Ac2Sn2O7 (Fd-3m); r²SCAN; bulk modulus: 163 GPa
intermetallic YPtAg (Cmcm); r²SCAN; bulk modulus: 110 GPa
Hf2Rh (I4/mmm); r²SCAN; bulk modulus: 157 GPa
Eu3Rh8B6 (Fmmm); r²SCAN; bulk modulus: 184 GPa
CaAu3Ga (Pa-3); r²SCAN; bulk modulus: 69 GPa
Dy3CuSiSe7 (P6_3); r²SCAN; bulk modulus: 61 GPa
intermetallic Hf2RhAg3 (P4mm); r²SCAN; bulk modulus: 145 GPa
intermetallic AgAu6Ga (Amm2); r²SCAN; bulk modulus: 137 GPa
calcium manganese copper arsenide (Ca3Mn2Cu2As4) (P-3m1); r²SCAN; bulk modulus: 65 GPa
SrSF (Cmce); r²SCAN; bulk modulus: 61 GPa
gold indium antimonide (Au3In2Sb2) (C2/m); r²SCAN; bulk modulus: 75 GPa
NiGa2O4 (nickel gallate) (R3m); r²SCAN+U; bulk modulus: 200 GPa